Simulation summary

cesium oxide (CsO₃) (P2₁/c, no. 14) / r2SCAN and HSE06 / εs 6.1
zinc oxide (ZnO) (P6₃mc, no. 186) / r²SCAN / εs 9.2 [experimental value: ZnO (hexagonal, P63mc): static permittivity 7.9 (300 K)]
Cs2NaBiCl6 (Fm-3m) / r2SCAN and r2SCAN+rVV10 (remark: has imaginary modes) / εs 8.7
MnC₆N₂H₄Br₂ (P2₁, no. 4) / r2SCAN+rVV10 and HSE06 / εs 4.9